| Compound | Space group | Case | Theory | Remark | Electron band mass [m_e] |
|---|---|---|---|---|---|
| fergusonite YNbO4 | C2/c | +1.12% shear strain between [100] and [010] | r2SCAN | doubtful | 1.62 |
| ScInN2 | P3m1 | -2.4% uniaxial strain along [0001] | WC | - | 0.19 |
| Na2Li4Ac2BiSb3 | Cm | - | r2SCAN | doubtful | 0.41 |
| K3NaNb4O12 | Im-3m | - | AK13 | doubtful | 0.47 |
| Bi2 Cu1 Na1 O2 Se2 | #115 | - | TASK | - | 0.30 |
| SrAl2P2 (strontium aluminum phosphide) | #194 | - | MGGAC | - | 0.44 |
| Mo1 S1 Se3 W1 | #6 | - | GFN1-xTB (tight binding) | doubtful: it relaxed to a cell whose proportions differ from the given one's by over 8% | 0.82 |
| Ba7 Cd2 Li2 O40 P12 | #2 | - | r2SCAN | - | 1.06 |
| Sc3Ga2Al2N7 | R3m | - | r2SCAN | - | 0.45 |
| lithium hexafluorotantalate | #132 | - | SG4 | - | 3.75 |
| K2NbVS4 (potassium niobium vanadium sulfide) | #187 | - | WC | doubtful: the gap is so narrow that the bands may be inverted | 0.88 |
| Br2 Hf1 I4 In2 | #12 | under biaxial strain of +1.5% in the (100) plane | HSE06 | - | 1.07 |
| BaZnO2 | P3121 | +1% uniaxial strain along [0001] | PBEsol | - | 0.37 |
| C12H4F4Br2O2 | #2 | - | rVV10 | doubtful | 2.04 |
| C5 N4 | #161 | sheared by +4.5% between the [1-100] and [11-20] axes | r²SCAN+D3(BJ) | doubtful | 2.07 |
| Mg1 O16 P4 Sn2 Zn1 | #12 | under biaxial strain of +3% in the (001) plane | PBEsol | - | 0.47 |
| Cu1 F1 Se1 Sr1 | #129 | - | r2SCAN | - | 0.28 |
| RbPaF6 (rubidium protactinium fluoride) | #67 | at p = 7.5 GPa | r2SCAN | doubtful | 6.06 |
| Pb3SnTe4 (lead tin telluride) | #12 | under biaxial strain of -0.5% in the (001) plane | MS2 | doubtful | 0.13 |
| C4H6N4O3S2 | #2 | at p = 4 GPa | r²SCAN+D3(BJ) | - | 2.45 |
| lithium perrhenate | #110 | - | PBEsol | doubtful: two programs disagree under PBEsol | 5.39 |
| Al2ZrO5 (aluminum zirconium oxide) | #63 | - | HSE06 | - | 1.28 |
| MgAl2HfO6 (magnesium aluminum hafnium oxide) | #164 | - | r²SCAN+D3(BJ) | - | 1.60 |
| InAl6P7 (indium aluminum phosphide) | #160 | +2% strain along the [11-20] axis, no transverse cell relaxation | r2SCAN | - | 0.35 |
| InGaS2 | P3m1 | on the lattice of InGaSe2 | LDA | - | 0.15 |
| GeSiO4 | Fdd2 | - | GLLB-SC | - | 0.55 |
| BaSrHf2O6 (barium strontium hafnium oxide) | #121 | - | r2SCAN | - | 0.60 |
| RbBiS2 | R3m | - | TM | - | 0.25 |
| Ba4 Ge3 O12 Sn1 | #1 | - | PBEsol | - | 0.52 |
| MgScNO | Pbcm | - | TASK | - | 0.70 |
| PbBe3S3Se | Pmm2 | - | mBEEF | doubtful | 0.82 |
| Sr3SnTe4 (strontium tin telluride) | #25 | - | r2SCAN | - | 0.46 |